First-principles data

formula & space group & case & theory & remark & result \\
\hline
diamond cubic Si & Fd$\bar{3}$m, cubic & Cl$_{Si}$, charge +2, spin 1/2, about C2v symmetry, nucleus: Si with 4 Si at 2.35 to 2.36 Å, 5.68 Å from the atom with the most spin, mean of 2 alike & HSE06 & - & net unpaired spin inside the atomic Voronoi polyhedron 0.006 electrons; site-projected net spin of s character (PAW sphere) 0.001 electrons; p contribution to the site's PAW-sphere spin magnetisation 0.001 electrons \\
4H-SiC & P6$_3$mc, hexagonal & nearest-neighbor Mg$_{Si}$–H$_{i}$ pair, 4H polytype, charge +1, spin 1, on the quasi-cubic site of Si, about Cs symmetry, nucleus: Si with 4 C at 1.87 to 1.89 Å, 1.87 Å from the atom with the most spin, mean of 2 alike & r2SCAN on HSE06 geometries & - & net unpaired spin inside the atomic Voronoi polyhedron 0.006 electrons \\
beta-Si3N4 & P63/m & N on Si's site, charge 0, spin 1/2, about C1 symmetry, nucleus: Si with 4 N at 1.72 to 1.79 Å, 2.76 Å from the atom with the most spin & DD-PBE0 on HSE06 geometries & - & net unpaired spin inside the atomic Voronoi polyhedron 0.009 electrons \\
monoclinic HfO2 & P21/c & interstitial Ti, charge +3, spin 1/2, about C1 symmetry, nucleus: Hf with 7 O at 2.02 to 2.27 Å and 1 Ti at 2.69 Å, 2.69 Å from the atom with the most spin & HSE06 & - & net unpaired spin inside the atomic Voronoi polyhedron 0.035 electrons; p contribution to the site's PAW-sphere spin magnetisation 0.001 electrons; N$_d$↑ − N$_d$↓ in the atom's PAW sphere 0.026 electrons \\
alpha-quartz SiO2 & P3221 & N on O's site next to interstitial F, charge +1, spin 1/2, about C1 symmetry, nucleus: Si with 3 O at 1.58 to 1.59 Å and 1 N at 1.85 Å, 1.85 Å from the atom with the most spin & PBEsol on HSE06 geometries & - & net unpaired spin inside the atomic Voronoi polyhedron -0.003 electrons \\
zinc-blende Si$_{0.5}$Ge$_{0.5}$ & F$\bar{4}$3m, cubic & nearest-neighbor V$_{Ge}$–V$_{Si}$ pair, an ordered alloy, charge +1, spin 1/2, about Cs symmetry, nucleus: Si with 4 Ge at 2.40 to 2.41 Å, 3.92 Å from the atom with the most spin & r2SCAN on HSE06 geometries & - & net unpaired spin inside the atomic Voronoi polyhedron 0.034 electrons \\
Si2N2O & Cmc21 & N on O's site, charge +1, spin 1, about Cs symmetry, nucleus: Si with 4 N at 1.69 to 1.77 Å, 1.77 Å from the atom with the most spin, mean of 2 alike & PBEsol on HSE06 geometries & HSE06, which gave the structure, may spread the hole too far & net unpaired spin inside the atomic Voronoi polyhedron -0.007 electrons \\
A-La$_2$O$_3$ & - & nearest-neighbor V$_{O}$–V$_{O}$ pair, charge -2, spin 1, on the O site with 6 La at a mean 2.73 Å and the O site with 4 La at a mean 2.39 Å, about Cs symmetry, nucleus: La with 6 O at 2.41 to 3.05 Å, with the most spin & r2SCAN on HSE06 geometries & - & net unpaired spin inside the atomic Voronoi polyhedron 0.520 electrons \\
tetragonal rutile SnO$_2$ & - & Ga$_{Sn}$, charge 0, spin 1/2, about C2v symmetry, nucleus: Sn with 6 O at 2.05 to 2.08 Å, 4.19 Å from the atom with the most spin, mean of 4 alike & DD-PBE0 on HSE06 geometries & - & net unpaired spin inside the atomic Voronoi polyhedron 0.000 electrons \\